ordinary Si–O bond in the vicinity of the interface of amorphous SiO2 on amorphous InGaZnO4 (0.4 Å into the amorphous InGaZnO4 from interface 1, total charge 0, reaction: among the atoms of Si-O + a free H atom, a step that breaks In-O, In-O and Zn-O and forms In-O, Zn-O, Zn-O and O-H) was studied in r2SCAN + harmonic transition-state theory (remark: one path at one site in one model; a more direct path may be much lower; only H's modes are counted; no tunnelling; not checked against measurements), where its kinetic isotope effect on the forward rate, hydrogen over deuterium (at 125 °C) equals 1.4 and its kinetic isotope effect on the forward rate, hydrogen over deuterium (at 400 °C) equals 1.4.
the •Ga≡N3 defect near the interface of SiO2 on polar-face Al0.25Ga0.75N (0.6 Å into the Al0.25Ga0.75N from interface 1, the metal face, (0001), of Al0.25Ga0.75N against SiO2, total charge +1, reaction: Ga-H + H on an anion → bare Ga + H2) was studied in r2SCAN + harmonic transition-state theory (remark: one path at one site in one model; the reactants have a lower arrangement; only H's modes are counted, with one too many at the saddle; no tunnelling; not checked against measurements), where its kinetic isotope effect on the forward rate, hydrogen over deuterium (at 125 °C) equals 2.0 and its kinetic isotope effect on the forward rate, hydrogen over deuterium (at 400 °C) equals 1.4.
V_O near the a-Al2O3/a-InGaZn4O7 interface (6.7 Å into the amorphous InGaZn4O7 from interface 2, total charge 0, reaction: the O vacancy + H2 → 2 H on its cations) was studied in r2SCAN + harmonic transition-state theory (remark: one path at one site in one model; only H's modes are counted; no tunnelling; not checked against measurements), where its kinetic isotope effect on the forward rate, hydrogen over deuterium (at 125 °C) equals 4.8 and its kinetic isotope effect on the forward rate, hydrogen over deuterium (at 400 °C) equals 2.9.
Within r2SCAN + harmonic transition-state theory, a regular near-interface C-C bond in SiO2/polar-face 4H-SiC (model 4) (1.1 Å into the 4H-SiC from interface 1, the Si face, (0001), of 4H-SiC against SiO2, total charge 0, reaction: C-C + H2 → C-H + H-C) (remark: one path at one site in one model; only H's modes are counted; no tunnelling; not checked against measurements) is found to have a kinetic isotope effect on the forward rate, hydrogen over deuterium (at 125 °C) of 1.6, a kinetic isotope effect on the forward rate, hydrogen over deuterium (at 400 °C) of 1.7, a kinetic isotope effect on the reverse rate, hydrogen over deuterium (at 125 °C) of 6.4 and a kinetic isotope effect on the reverse rate, hydrogen over deuterium (at 400 °C) of 2.9.
Within r2SCAN + harmonic transition-state theory, an N dangling bond (backed by three Ga) near the interface of Si3N4 on the polar faces of GaN (0.8 Å into the GaN from interface 2, the N face, (000-1), of GaN against Si3N4, total charge +1, reaction: N-H + H on an anion → bare N + H2) (remark: one path at one site in one model; more than one step, with one saddle converged; only H's modes are counted; no tunnelling; not checked against measurements) is found to have a kinetic isotope effect on the forward rate, hydrogen over deuterium (at 125 °C) of 8.4 and a kinetic isotope effect on the forward rate, hydrogen over deuterium (at 400 °C) of 3.2.
Within r2SCAN + harmonic transition-state theory, an unsaturated Si bond with three Si back-bonds near the SiO2/Si0.75Ge0.25(001) interface, Si0.75Ge0.25 being strained to Si (0.8 Å into the Si0.75Ge0.25 from interface 2, total charge 0, reaction: Si-H → bare Si + H on a nearby anion) (remark: one path at one site in one model; only H's modes are counted, with one too many at the saddle; no tunnelling; the same calculation in HSE06 missed its lab check) is found to have a kinetic isotope effect on the forward rate, hydrogen over deuterium (at 125 °C) of 1.3 and a kinetic isotope effect on the forward rate, hydrogen over deuterium (at 400 °C) of 1.1.
Within r2SCAN + harmonic transition-state theory, an O vacancy near the interface of amorphous HfO2 on amorphous In3GaZn2O8 (0.5 Å into the amorphous In3GaZn2O8 from interface 1, total charge 0, reaction: the O vacancy + H2 → 2 H on its cations) (remark: one path at one site in one model; only H's modes are counted; no tunnelling; not checked against measurements) is found to have a kinetic isotope effect on the forward rate, hydrogen over deuterium (at 125 °C) of 4.5, a kinetic isotope effect on the forward rate, hydrogen over deuterium (at 400 °C) of 2.7, a kinetic isotope effect on the reverse rate, hydrogen over deuterium (at 125 °C) of 2.3 and a kinetic isotope effect on the reverse rate, hydrogen over deuterium (at 400 °C) of 1.8.
Within r2SCAN + harmonic transition-state theory, V_O near the a-Al2O3/a-InGa3Zn2O8 interface (4.9 Å into the amorphous InGa3Zn2O8 from interface 1, total charge 0, reaction: the O vacancy + H2 → 2 H on its cations) (remark: one path at one site in one model; only H's modes are counted; no tunnelling; not checked against measurements) is found to have a kinetic isotope effect on the forward rate, hydrogen over deuterium (at 125 °C) of 4.1, a kinetic isotope effect on the forward rate, hydrogen over deuterium (at 400 °C) of 2.7, a kinetic isotope effect on the reverse rate, hydrogen over deuterium (at 125 °C) of 2.2 and a kinetic isotope effect on the reverse rate, hydrogen over deuterium (at 400 °C) of 1.7.
Within r2SCAN + harmonic transition-state theory, regular Si-Si bonding site near the interface of Si(001) with SiO2 (0.2 Å into the amorphous SiO2 from interface 2, total charge 0, reaction: Si-Si + HCl → Si-Cl + H-Si) (remark: one path at one site in one model; an end point may not be fully relaxed; more than one step, with one saddle converged; only H's modes are counted; no tunnelling; not checked against measurements) is found to have a kinetic isotope effect on the forward rate, hydrogen over deuterium (at 125 °C) of 2.8 and a kinetic isotope effect on the forward rate, hydrogen over deuterium (at 400 °C) of 2.0.
a near-interface Si dangling bond with three Si back-bonds at Si2N2O/Si(001) (1.0 Å into the Si from interface 2, total charge +1, reaction: Si-H + H on an anion → bare Si + H2) was studied in r2SCAN + harmonic transition-state theory (remark: one path at one site in one model; the H2 is bound to the site; only H's modes are counted; no tunnelling; the same calculation in HSE06 missed its lab check), where its kinetic isotope effect on the forward rate, hydrogen over deuterium (at 125 °C) equals 3.6, its kinetic isotope effect on the forward rate, hydrogen over deuterium (at 400 °C) equals 2.3, its kinetic isotope effect on the reverse rate, hydrogen over deuterium (at 125 °C) equals 1.8 and its kinetic isotope effect on the reverse rate, hydrogen over deuterium (at 400 °C) equals 1.7.
Within r2SCAN + harmonic transition-state theory, a Si dangling bond (backed by three Si, a model of the Pb1 centre) near the interface of Si4O5N2 layer on Si(001) (1.0 Å into the Si from interface 2, total charge 0, reaction: Si-H → bare Si + H in a nearby bond) (remark: one path at one site in one model; only H's modes are counted; no tunnelling; the same calculation in HSE06 missed its lab check) is found to have a kinetic isotope effect on the forward rate, hydrogen over deuterium (at 125 °C) of 2.0 and a kinetic isotope effect on the forward rate, hydrogen over deuterium (at 400 °C) of 1.7.
Within r2SCAN + harmonic transition-state theory, regular network O atom close to the interface of amorphous HfO2 on amorphous InGaZnO4 (0.8 Å into the amorphous HfO2 from interface 1, total charge +1, reaction: O-H → H on another O, sought towards the channel's middle) (remark: one path at one site in one model; only H's modes are counted; no tunnelling; not checked against measurements) is found to have a kinetic isotope effect on the forward rate, hydrogen over deuterium (at 125 °C) of 3.3 and a kinetic isotope effect on the forward rate, hydrogen over deuterium (at 400 °C) of 2.1.
an O vacancy near the interface of HfO2/SiO2 on Si(001) (4.5 Å into the amorphous HfO2 from interface 2, the first interface of SiO2 with HfO2, total charge 0, reaction: the O vacancy + H2 → 2 H on its cations) was studied in r2SCAN + harmonic transition-state theory (remark: one path at one site in one model; only H's modes are counted; no tunnelling; not checked against measurements), where its kinetic isotope effect on the forward rate, hydrogen over deuterium (at 125 °C) equals 2.2, its kinetic isotope effect on the forward rate, hydrogen over deuterium (at 400 °C) equals 1.9, its kinetic isotope effect on the reverse rate, hydrogen over deuterium (at 125 °C) equals 1.6 and its kinetic isotope effect on the reverse rate, hydrogen over deuterium (at 400 °C) equals 1.4.
Within r2SCAN + harmonic transition-state theory, an O vacancy near the interface of amorphous Al2O3 on amorphous InGaZnO4 (2.0 Å into the amorphous Al2O3 from interface 2, total charge +2, reaction: H in the O vacancy + H on a nearby anion → the vacancy + H2) (remark: one path at one site in one model; may include a change elsewhere in the stack; an end point may not be fully relaxed; the reactants have a lower arrangement; only H's modes are counted, with one too many at the saddle; no tunnelling; not checked against measurements) is found to have a kinetic isotope effect on the forward rate, hydrogen over deuterium (at 125 °C) of 1.4 and a kinetic isotope effect on the forward rate, hydrogen over deuterium (at 400 °C) of 1.1.
Within r2SCAN + harmonic transition-state theory, an O vacancy near the interface of Al2O3 on Ga-terminated GaAs(001) (5.8 Å into the amorphous Al2O3 from interface 1, the upper cation-terminated (001) face of GaAs against Al2O3, total charge +1, reaction: H in the O vacancy → the vacancy + H on a nearby anion) (remark: one path at one site in one model; an end point may not be fully relaxed; only H's modes are counted; no tunnelling; not checked against measurements) is found to have a kinetic isotope effect on the forward rate, hydrogen over deuterium (at 125 °C) of 1.6, a kinetic isotope effect on the forward rate, hydrogen over deuterium (at 400 °C) of 1.5, a kinetic isotope effect on the reverse rate, hydrogen over deuterium (at 125 °C) of 4.6 and a kinetic isotope effect on the reverse rate, hydrogen over deuterium (at 400 °C) of 2.7.
an Ga3≡N• dangling bond near the Al2O3/GaN(0001) interface (1.0 Å into the GaN from interface 2, the N face, (000-1), of GaN against Al2O3, total charge +1, reaction: among the atoms of N-H + H on an anion, a step that breaks N-H, O-H, Al-O, Al-O and Al-O and forms N-H, O-Al and O-H) was studied in r2SCAN + harmonic transition-state theory (remark: one path at one site in one model; a more direct path may be much lower; more than one step, with one saddle converged; the reactants have a lower arrangement; only H's modes are counted; no tunnelling; not checked against measurements), where its kinetic isotope effect on the forward rate, hydrogen over deuterium (at 125 °C) equals 4.1 and its kinetic isotope effect on the forward rate, hydrogen over deuterium (at 400 °C) equals 2.5.